First-principles data

formula & space group & theory & shear modulus [GPa] & Young's modulus [GPa] \\
\hline
LiCuSi & Pnma & DFT (PBEsol) & 34 & 89 \\
spinel MgGa2O4 & Fd-3m & r2SCAN meta-GGA & 85 & 222 \\
Cu$_2$Se & Pca2$_1$ & r²SCAN+rVV10 & 20 & 54 \\
LiCaMgFeO4 & P21/m & r²SCAN+U+rVV10 & 40 & 107 \\
TiBeGe & P6$_3$/mmc & r2SCAN meta-GGA & 98 & 235 \\
AlZr$_6$N$_8$ & P3m1 & r2SCAN meta-GGA & 105 & 268 \\
BeP$_2$ & C2/c & r2SCAN meta-GGA & 78 & 183 \\
Cu$_2$ZnGaTe$_4$ & I$\bar{4}$2m & r²SCAN+rVV10 & 20 & 53 \\
Ag2ZnTiTe4 & I-42m & r2SCAN meta-GGA & 11 & 29 \\
Ag$_2$Sn$_2$Si$_3$As$_6$ & I$\bar{4}$2m & r2SCAN meta-GGA & 29 & 74 \\
Ca2LaY5Te8 & R-3m & r²SCAN+rVV10 & 28 & 72 \\
CaPt$_2$Be$_2$ & I4/mmm & DFT-LDA & 67 & 167 \\
Cr$_2$Co$_4$Ga$_7$ & R$\bar{3}$m & r2SCAN meta-GGA & 73 & 186 \\
LaRhS$_3$ & Pnma & r²SCAN+rVV10 & 49 & 127 \\
Hf$_6$Te$_3$S & P4mm & DFT (PBEsol) & 45 & 110 \\
Mo$_2$Mn$_3$Ge$_3$ & P6$_3$/mcm & r2SCAN meta-GGA & 61 & 160 \\
Pb$_2$Cu$_3$PdO$_7$ & P2/m & r2SCAN meta-GGA & 37 & 101 \\
Sn4O7 & P2/m & r2SCAN meta-GGA & 63 & 160 \\
PbSnO$_3$ & R$\bar{3}$ & r²SCAN+rVV10 & 28 & 71 \\
Tb$_2$Fe$_3$Al & P6$_3$/mmc & r2SCAN meta-GGA & 52 & 129 \\
Ti4P3S & P-3m1 & r2SCAN meta-GGA & 99.6 & 243 \\
CsRb$_3$Ir$_4$Ta$_4$O$_{24}$ & P312 & r2SCAN meta-GGA & 22 & 57 \\
La$_6$AgIn$_3$Se$_{14}$ & P3 & r2SCAN meta-GGA & 21 & 54 \\
α-PbO$_2$ & Pbcn & r²SCAN+rVV10 & 46 & 123 \\
TiTaNbO4N2 & P-1 & r2SCAN meta-GGA & 122 & 316 \\
NdYIn$_2$O$_6$ & P31m & r²SCAN+rVV10 & 61 & 161 \\
Sn$_3$S$_4$ & C2/m & r²SCAN+rVV10 & 21 & 54 \\
LaBO3 & Cmcm & r2SCAN meta-GGA & 49 & 128 \\
Na$_2$Cd$_3$GeTe$_3$Se$_3$ & P1 & r2SCAN meta-GGA & 12 & 32 \\
CuPt$_2$AuO$_6$ & Cmmm & r²SCAN+U & 46 & 127 \\
LiNd$_2$O$_3$ & Immm & r2SCAN meta-GGA & 85 & 214 \\
ScTe$_3$ & Cmcm & DFT (PBEsol) & 20 & 52 \\